First-principles data

Formula, Symmetry, Functional, Remark, Bulk modulus [GPa]
Y3CuAl3Sn2, "P-62m, no. 189", DFT (PBEsol), -, 80
InBiTe2, "C2/m, no. 12", MACE-MPA-0 (machine-learned potential), -, 26
ordered Hf0.5Zr0.5Au4, "P4/m, no. 83", PET-OMat-S (machine-learned potential), -, 145
TiNbMoP3, "R3, no. 146", PET-MAD-S 1.6 (machine-learned potential), -, 164
Fr2CaCl4, I4/mmm, DFT (PBEsol), -, 20
RbBaSrO6I, R3, MACE-MPA-0 (machine-learned potential), -, 45
ZrTi2CuIn2, "I4/mmm, no. 139", DFT (PBEsol), -, 114
LiNi2P2, "I4/mmm, no. 139", PET-OMAD-S (machine-learned potential), -, 127
KPN2, "Fd-3m, no. 227", r2SCAN meta-GGA, -, 187
VMoSe2Te2, "P-6m2, no. 187", r2SCAN+rVV10, -, 41
Ba2Ag, "I4/mmm, no. 139", BLYP, doubtful: it relaxed to a cell whose proportions differ from the given one's by over 8%, 22
Mn4Al4SiGe3, "I4mm, no. 107", DFT (PBEsol), -, 141
La2Ag4Zn3In, Amm2, r2SCAN meta-GGA, -, 74
Ge3C, "P-3m1, no. 164", GFN1-xTB (tight binding), -, 95
SrScInO4, Cmc21, DFT (PBEsol), -, 147
Y4N2BrCl5, "Cm, no. 8", PET-OMAD-S (machine-learned potential), -, 27
CdMoN2, "P63mc, no. 186", PET-OMat-S (machine-learned potential), -, 170
Fr2CaTe2, "Ibam, no. 72", PET-MAD-S 1.6 (machine-learned potential), -, 13
Ba3SSe2, "Immm, no. 71", DFT (PBEsol), -, 42
TaVC, "P31m, no. 157", DFT (PBEsol), -, 271
LaCuNiGe2, "I-4m2, no. 119", DFT (PBEsol), -, 114
Ca2PbTe3, P-3m1, DFT (PBEsol), -, 42
CdBe3S3Se, "Pmm2, no. 25", PBEsol+D3(BJ)-ATM, -, 86
Ca2Ni3Au, R-3m, DFT (PBEsol), -, 105